DFT results

When CoRhTiZn(110) [F-43m] (8.3 Å thick) is calculated with r²SCAN, the E_surf is 2.33 J/m².

We ran PBEsol on Ga3MgPt3(10-11) [R-3] (11.0 Å thick) and found that its E_surf is 1.40 J/m².